* orthorhombic BaCaTi2O6 (Imm2), +2% (001) biaxial strain: rigid-ion Morse (force field) (remark: doubtful) volume 12.5 Å³ per atom
* monoclinic GeSi3C4 (Cm): DFT (PBEsol) volume 10.7 Å³ per atom
* AsSb3Se3Te3 (Cm), at 6 GPa: PET-OMat-S+D3(BJ) (machine-learned potential) volume 24.7 Å³ per atom
* hexagonal ZrTiVN (P-6m2): DFT (PBEsol) volume 13.9 Å³ per atom